Simulation summary

Compound & System & Functional & Remark & Result \\
\hline
Cl substituting for Si at the coincidence interface of Si-terminated NiSi2(111) with Ti-terminated TiN(111) & most stable site, one solute atom per 0.88 nm², matched at 7:12 surface cells, rotated by 10.9°, TiN strained by -2.8% and -2.8% & r2SCAN & an idealized interface, with no sites tried inside the TiN & minimum Cl-Ni distance from the solute 2.27 angstrom; minimum Cl-Ti distance from the solute 2.27 angstrom; minimum Cl-Si distance from the solute 2.67 angstrom; minimum Cl-N distance from the solute 3.09 angstrom; Bader partial charge of the Cl impurity atom -0.87 e; Hirshfeld magnetic moment on the Cl solute atom 0.00 μB \\
Cl in place of an interfacial Al atom in the NiAl(110)/Ru(0001) coincidence cell & most favourable solute site, one atom per 0.93 nm² of interface, 8:15 surface-cell matching, twisted by 30°, Ru lattice strained -0.2% and -2.2% & r2SCAN & an idealized interface, with no sites tried inside the Ru & minimum Cl-Ni distance from the solute 2.26 angstrom; minimum Cl-Ru distance from the solute 2.33 angstrom; minimum Cl-Al distance from the solute 2.81 angstrom; Bader partial charge of the Cl impurity atom -0.61 e; Voronoi volume of the Cl solute 13.6 Å^3 \\